Simulation summary

a free-standing (100) film of 6 cation layers cut from non-polar orthorhombic (Pbcn) HfO2, indexed on a 4.9 × 5.7 × 5.2 Å cell, with 2 H2O taken up on each face per 30 Å² cell by one-shot HSE06 on r2SCAN+rVV10 orbitals and geometries (remark: this method missed its lab check; sensitive to the arrangement of H; the k-mesh can miss a band edge) -> ionisation energy (from the bulk band edge, mean of both faces) 8.30 eV
a free-standing (-111) film of 4 cation layers cut from monoclinic (P21/c) ZrO2, bare by one-shot HSE06 on r2SCAN+rVV10 orbitals and geometries (remark: this method missed its lab check; the k-mesh can miss a band edge) -> ionisation energy (from the bulk band edge, mean of both faces) 7.89 eV
free-standing (110) slab of monoclinic (P21/c) Hf0.5Zr0.5O2 with 8 cation layers, alternating Hf and Zr planes, 1 O replaced by NH per 38 Å² cell on each surface by one-shot HSE06 on r2SCAN+rVV10 orbitals and geometries (remark: this method missed its lab check; sensitive to the arrangement of H; the k-mesh can miss a band edge) -> ionisation energy (from the bulk band edge, face with the higher vacuum level) 6.62 eV, ionisation energy (from the bulk band edge, face with the lower vacuum level) 6.57 eV